Simulation summary

- rhombohedral CsPb30Se30Br (R-3): HSEsol ΔHf -0.61 eV/atom
- BaScO3 (Pm-3m): DFT-r2SCAN ΔHf -3.05 eV/atom
- triclinic Ge7Si25 (P1): DFT-r2SCAN ΔHf 0.01 eV/atom
- orthorhombic Pt4Cu3Hg2 (Cmmm): DFT-r2SCAN ΔHf -0.08 eV/atom
- trigonal Ba2NiPt2 (P-3m1): DFT-r2SCAN ΔHf -0.49 eV/atom
- orthorhombic Pt2SbTe (Pmmn): DFT-r2SCAN ΔHf -0.31 eV/atom
- Sc4Zr2Cu8Be12Zn3 (C2/m): DFT-r2SCAN ΔHf -0.26 eV/atom
- rhombohedral K4LaBi3S8 (R-3m): r2SCAN+rVV10 ΔHf -1.25 eV/atom